| compound | system | functional | remark | result |
|---|---|---|---|---|
| non-crystalline Al2SiO5 | reaction Al-O + H2O → Al-OH + H-O of one molecule with one Al-O bond, at the bond site of the lowest-energy saddle point identified | rev-vdW-DF2 on r2SCAN+rVV10 geometries | barely checked against measurements; a learned potential made the glass; probably about 0.2 eV too low, to judge by coupled cluster on molecules; the search is unsure in glasses with a metal; a higher saddle may lie on the way | activation energy relative to the molecule's lowest-energy state next to the bond 0.64 eV |
| bare Cu(111) | reaction Hf(OiPr)4 → C12H27HfO4* + H* (by C-H scission; Hf(OiPr)4 = tetraisopropoxohafnium), 1.48 nm² cell | rev-vdW-DF2//r2SCAN+rVV10 | r2SCAN+rVV10 missed its lab check on barriers | barrier height measured from the adsorbed state 0.99 eV; ETS − E(separated reactants) -0.40 eV |